Simulation summary

AlB₂ (112̄0) (space group P6/mmm), 9.0 Å thick film by GGA-PBEsol -> electronic density of states near the Fermi level (within about 0.2 eV) 0.176 states/eV per atom
AuMg, (110) slab, film thickness ~9 Å by PBE+D3 -> electronic density of states near the Fermi level (within about 0.2 eV) 0.365 states/eV per atom
pyrite IrO₂ (110), 5.2 Å thick film by GGA-PBEsol (remark: doubtful: the cells may differ in a second way, such as a distortion that only some of them made, so their differences needn't come from the stated change) -> electronic density of states near the Fermi level (within about 0.2 eV) 0.418 states/eV per atom
hcp Cu (space group P63/mmc), (10-11) surface, 7.9 Å film by DFT-LDA -> electronic density of states near the Fermi level (within about 0.2 eV) 0.343 states/eV per atom
NNb, (101̄0) slab, approximately 8 Å thick, with Ta on the outermost Nb sites by GGA-PBE -> electronic density of states near the Fermi level (within about 0.2 eV) 0.483 states/eV per atom
GeMoSi (space group I4mm) by rev-vdW-DF2 -> electronic density of states near the Fermi level (within about 0.2 eV) 0.126 states/eV per atom
AgAl₃ (100) (space group C2/m), 9.6 Å thick film by PBE+D3(BJ) (remark: doubtful: the k-mesh, or the interpolation on it, may be too coarse) -> electronic density of states near the Fermi level (within about 0.2 eV) 0.349 states/eV per atom
Fe2PtPd (space group Pmmm), (110) surface, 6.5 Å film by WC -> electronic density of states near the Fermi level (within about 0.2 eV) 0.826 states/eV per atom, spin polarisation in the vicinity of the Fermi level -69.45 %, largest on-site spin moment 3.097 μ_B
hexagonal Laves phase Cr₂Ta (101̄0), 4.2 Å thick film by GGA-PBEsol (remark: doubtful) -> electronic density of states near the Fermi level (within about 0.2 eV) 1.593 states/eV per atom
CuMn (101̄0) (space group R3̄m), 5.6 Å thick film by GGA-PBEsol (remark: doubtful) -> electronic density of states near the Fermi level (within about 0.2 eV) 1.305 states/eV per atom
IrSi₂Ti (100) (space group Pmn2₁), 5.9 Å thick film by GGA-PBE -> electronic density of states near the Fermi level (within about 0.2 eV) 0.637 states/eV per atom
ordered Hf₀.₄Zr₀.₆N (space group Immm) by GGA-PBEsol -> electronic density of states near the Fermi level (within about 0.2 eV) 0.292 states/eV per atom
ordered CoAs₀.₅Sb₀.₅ (010) (space group Cm), 11.0 Å thick film by DFT-LDA -> electronic density of states near the Fermi level (within about 0.2 eV) 0.755 states/eV per atom
MnP-type PdSi (001) (space group Pnma), 15.4 Å thick film by WC -> electronic density of states near the Fermi level (within about 0.2 eV) 0.381 states/eV per atom
orthorhombic PtSi (001) (space group Pnma), 12.0 Å thick film by PW91 -> electronic density of states near the Fermi level (within about 0.2 eV) 0.315 states/eV per atom
ordered Hf₀.₅Ti₀.₅Ge₀.₅Si₁.₅ (space group C2) by GGA-PBEsol -> electronic density of states near the Fermi level (within about 0.2 eV) 0.346 states/eV per atom